{"formula": "fluorine outdiffusion at the titanium (0001) surface", "case": "absorbed F (up to 2.15 Å deep) to adsorbed, each in its lowest-energy site, 1.9 atoms/nm²", "xc": "r2SCAN+rVV10 on rescaled rev-vdW-DF2 geometries", "remark": "not checked against measurements; magnetic, but relaxed without spin", "overall energy barrier without zero-point correction [eV]": 0.24}
{"formula": "outward diffusion of B at the Rh(110) surface", "case": "1.6 B atoms/nm², from its most stable site 2.15 to 4.3 Å deep to that up to 2.15 Å deep", "xc": "r2SCAN+rVV10 on rescaled rev-vdW-DF2 geometries", "remark": "not checked against measurements", "overall energy barrier without zero-point correction [eV]": 1.88}
{"formula": "nitrogen ingress at the (111) face of molybdenum", "case": "N coverage 5.8 nm⁻² (3 per cell), least strongly bound atom, lowest-energy subsurface site at depth ≤ 2.15 Å → lowest-energy site at depth 2.15–4.3 Å, others stay on the surface", "xc": "rev-vdW-DF2", "remark": "not checked against measurements", "overall energy barrier without zero-point correction [eV]": 1.56, "ZPE correction to the activation energy [eV]": -0.02, "ν_0(300 °C) [s⁻¹]": 7.6e+12}
{"formula": "hydrogen ingress at the (100) face of tungsten", "case": "1.2 × 10¹⁴ H atoms/cm², migration from the most favorable site no deeper than 2.15 Å to the most favorable one 2.15–4.3 Å deep", "xc": "r2SCAN+rVV10 on rescaled rev-vdW-DF2 geometries", "remark": "the same calculation in rev-vdW-DF2 missed its lab check", "overall energy barrier without zero-point correction [eV]": 0.46}
{"formula": "outward diffusion of H at the stepped Ru(10-15) surface", "case": "the most weakly bound atom of an adsorbed layer of 9.9 H atoms/nm² (10 per cell), with the others left on the surface, from its most stable site up to 2.15 Å deep to that on the surface", "xc": "BEEF-vdW on rescaled rev-vdW-DF2 geometries", "remark": "not checked against measurements", "overall energy barrier without zero-point correction [eV]": 0.34}
{"formula": "near-surface outward diffusion of atomic B in the Sc-terminated ScSi(010) slab", "case": "b > a > c, B at 1.7 atoms nm⁻², initial state the most stable site ≤ 2.15 Å deep, final state the most stable surface site", "xc": "rev-vdW-DF2", "remark": "not checked against measurements; run without spin, though it may be magnetic; metastable, as a structure with a displaced host atom lies over 1 eV lower", "overall energy barrier without zero-point correction [eV]": 0.54, "ZPE correction to the activation energy [eV]": -0.02, "ν_0(300 °C) [s⁻¹]": 6.9e+12}
{"formula": "OH-terminated α-cristobalite SiO2(101), 4.9 single SiOH/nm²", "case": "reaction O-MoCl4* + MeOH → O-MoCl3(OMe)* + HCl (co-reactant's ligand exchange; following O-H* + MoCl5 → O-MoCl4* + HCl; the grafted Mo is bonded to one O of the surface), 1.63 nm² surface cell", "xc": "HSE06-D3(BJ)//r2SCAN+rVV10 with a CCSD(T) cluster correction", "remark": "r2SCAN+rVV10 missed its lab check on barriers; the path ends above the lowest product, and the step's own rise may be far lower; the saddle may be that of another motion", "E_a,overall incl. desorption (largest energy increase from any state to a later one) [eV]": 1.20}
{"formula": "hydrogen-terminated diamond(100) (2×1), a single H on every dimer atom", "case": "etch step (*C)2(*CH)CH + OH(g) → (*C)2(*CH)C• + H2O(g) (OH• taking H), 1.01 nm² surface cell", "xc": "HSE06-D3(BJ)//r2SCAN+rVV10 with a ωB97M-V cluster correction", "remark": "r2SCAN+rVV10 missed its lab check on barriers; no saddle was found; semilocal DFT tends to lower or remove radicals' barriers; the barrier from the intact adsorbed state is unknown", "E_a,overall (largest rise from any state to a later one, incl. desorption) [eV]": 0.29}
{"formula": "hydroxyl-terminated α-Al2O3(0001), 15.3 bridging OH per nm²", "case": "reaction O-H* + MnCp2 → O-Mn(C5H5)* + CpH (first ligand exchange), 1.37 nm² surface cell", "xc": "HSE06-D3(BJ)//r2SCAN+rVV10", "remark": "r2SCAN+rVV10 missed its lab check on barriers; a higher saddle may lie on the way; a spin crossing wasn't calculated; the path ends above the lowest product, and the step's own rise may be far lower; the saddle covers only a later part of the step", "E_a,overall incl. desorption (largest energy increase from any state to a later one) [eV]": 0.72}
{"formula": "Si(111) whose top-layer Si atoms each carry one H", "case": "etch step (*Si)SiHF2 + H(g) → *Si• + SiH2F2(g) (H• breaking the last Si-Si back bond), 1.15 nm² surface cell", "xc": "HSE06-D3(BJ)//r2SCAN+rVV10 with a ωB97M-V cluster correction", "remark": "r2SCAN+rVV10 missed its lab check on barriers; no saddle was found; semilocal DFT tends to lower or remove radicals' barriers", "E_a,overall (largest rise from any state to a later one, incl. desorption) [eV]": 0.24}
{"formula": "H diffusion toward the bulk at the (0001) face of Co in its ferromagnetic state", "case": "θ_H = 10.5 nm⁻² (5 atoms/cell), least-bound adatom, IS: lowest on-surface minimum, FS: lowest subsurface minimum at depth ≤ 2.15 Å, rest of the adlayer still adsorbed", "xc": "RPBE on rescaled rev-vdW-DF2 geometries", "remark": "not checked against measurements", "overall energy barrier without zero-point correction [eV]": 0.74}
{"formula": "ScF3(100) at its fivefold site", "case": "ligand transfer F* + HI → I* + HF, which hands I to a top Sc atom (originally bonded to 5 F), 1.62 nm² surface cell", "xc": "ωB97M-V//r2SCAN+rVV10", "remark": "r2SCAN+rVV10 missed its lab check on barriers; a barrierless path may exist; a higher saddle may lie on the way; a more strongly bound state lies off this path; the saddle covers only a later part of the step; the saddle may be that of another motion", "E_a,overall (largest rise from any state to a later one, incl. desorption) [eV]": 0.73}
{"formula": "hydroxylated monoclinic ZrO2(-111), with 4.5 bridging OH per nm²", "case": "reaction O-H* + Ta(NMe2)5 → O-Ta(NMe2)4* + HNMe2 (first ligand exchange), 1.33 nm² cell", "xc": "r2SCAN+rVV10", "remark": "this method missed its lab check on barriers; the path ends above the lowest product, and the step's own rise may be far lower", "overall ΔE‡ including the desorption step (greatest rise from any state to any that follows it) [eV]": 0.90}
{"formula": "inward migration of S at the mixed Si/Ti-terminated (131) surface of C54-TiSi2", "case": "axes a < b < c, 1.4 S atoms/nm², from its most stable site on the surface to that 2.15 to 4.3 Å deep", "xc": "rev-vdW-DF2", "remark": "not checked against measurements; the saddle leads to a state with a displaced host atom", "overall energy barrier without zero-point correction [eV]": 5.04}
{"formula": "β-Si3N4(0001) with 6.0 × 10¹⁴ Si-H and 6.0 × 10¹⁴ NH cm⁻²", "case": "etch step (*N)2(*NH)SiH + HF(g) + H2O(g) → (*N)(*NH)SiHF + *NH + H2O(g) (HF breaking the Si-N back bond (to *N), with H2O as the proton's relay), 1.50 nm² surface cell", "xc": "rev-vdW-DF2//r2SCAN+rVV10", "remark": "r2SCAN+rVV10 missed its lab check on barriers; a better way to the gas may need less", "effective activation energy E_a,eff (largest rise from any state to any subsequent state, desorption included) [eV]": 1.01}
{"formula": "inward diffusion of P at the Si-terminated PtSi(011) surface", "case": "axes b < a < c, 1.3 P atoms/nm², from its most stable site on the surface to that up to 2.37 Å deep", "xc": "r2SCAN+rVV10 on rescaled rev-vdW-DF2 geometries", "remark": "not checked against measurements; the saddle leads to a state with a displaced host atom", "overall energy barrier without zero-point correction [eV]": 3.13}
{"formula": "LaF3(0001)", "case": "ligand transfer F* + SiHCl3 → Cl* + SiHFCl2, which hands Cl to a top La atom (originally bonded to 9 F), 1.33 nm² cell", "xc": "rev-vdW-DF2//r2SCAN+rVV10", "remark": "r2SCAN+rVV10 missed its lab check on barriers; a higher saddle may lie on the way; a more strongly bound state lies off this path; other bonds change too", "E_a,overall (largest rise from any state to a later one, incl. desorption) [eV]": 0.35}
{"formula": "F-covered monoclinic HfO2(-111), 18.3 F atoms/nm²", "case": "ligand transfer F* + SiFCl3 → Cl* + SiF2Cl2, which hands Cl to a top Hf atom (originally bonded to 5 F and 3 O), 1.31 nm² surface cell", "xc": "r2SCAN+rVV10", "remark": "this method missed its lab check on barriers; other bonds change too; the barrier may be largely the molecule's release from another site; the product has a lower form; the starting site has a lower form; the surface is metastable, as it has a lower form", "E_a,overall (largest rise from any state to a later one, incl. desorption) [eV]": 1.33}
{"formula": "clean m-WO3(001)", "case": "etch step *W + *OH + HBr(g) → *W-Br + H2O(g) (HBr turning OH into H2O; once the site has reacted with 1 HBr), 1.08 nm² surface cell", "xc": "r2SCAN+rVV10", "remark": "not checked against measurements; a better way to the gas may need less; a higher saddle may lie on the way; no saddle was found", "E_a,overall (largest rise from any state to a later one, incl. desorption) [eV]": 1.22}
{"formula": "outward diffusion of F at the Si/Ti-terminated Ti5Si3(0001) surface", "case": "the most weakly bound atom of an adsorbed layer of 4.2 F atoms/nm² (2 per cell), with the others left on the surface, from its most stable site up to 2.15 Å deep to that on the surface", "xc": "RPBE on rescaled rev-vdW-DF2 geometries", "remark": "not checked against measurements; run without spin, though it may be magnetic; the saddle leads to a state with another adatom moved", "overall energy barrier without zero-point correction [eV]": 0.52}
{"formula": "hydroxylated hexagonal La2O3(0001), with 10.0 OH per nm²", "case": "etch step *La + *OH + HCl(g) → *La-Cl + H2O(g) (HCl turning OH into H2O), 1.20 nm² surface cell", "xc": "HSE06-D3(BJ)//r2SCAN+rVV10", "remark": "not checked against measurements; a higher saddle may lie on the way; includes a rearrangement after desorption; no saddle was found; the surface has many forms, and lower ones may exist; the surface is metastable, as it has a lower form", "effective activation energy E_a,eff (largest rise from any state to any subsequent state, desorption included) [eV]": 0.28}
{"formula": "slab of Ge(110) whose top-layer atoms are each capped with one H", "case": "etch step (*Ge)(*GeH)2Ge• + CF3I(g) → (*Ge)(*GeH)2GeI + CF3(g) (the dangling bond taking I from CF3I), 1.36 nm² surface cell", "xc": "HSE06-D3(BJ)//r2SCAN+rVV10", "remark": "this method missed its lab check on barriers; no saddle was found; semilocal DFT tends to lower or remove radicals' barriers; the barrier from the intact adsorbed state is unknown", "effective activation energy E_a,eff (largest rise from any state to any subsequent state, desorption included) [eV]": 0.13}
{"formula": "GaAs(110) (clean surface)", "case": "etch step *AsH2 + *AsH → *As + AsH3(g) (AsH3 forming from AsH2 and a neighbouring AsH; once the site has reacted with 3 HBr), 1.35 nm² surface cell", "xc": "rev-vdW-DF2//r2SCAN+rVV10", "remark": "not checked against measurements; a better way to the gas may need less; the initial surface may have a lower form", "effective activation energy E_a,eff (largest rise from any state to any subsequent state, desorption included) [eV]": 1.18}
{"formula": "amorphous InGaZnO4 with 6.9×10¹⁴ OH/cm²", "case": "reaction O-In(acac)2* + H2O → O-In(OH)(acac)* + Hacac (co-reactant's ligand exchange; following O-H* + In(acac)3 → O-In(acac)2* + Hacac; the grafted In is bonded to two O of the surface), 1.16 nm² surface cell", "xc": "HSE06-D3(BJ)//r2SCAN+rVV10", "remark": "r2SCAN+rVV10 missed its lab check on barriers; a higher saddle may lie on the way; one patch of a glass that a learned potential made; the path ends above the lowest product, and the step's own rise may be far lower", "E_a,overall incl. desorption (largest energy increase from any state to a later one) [eV]": 2.19}